Computed values

* magnesium strontium oxide MgSrO₄ (I422): PBEsol+D3 effective mass of electrons 0.84 m0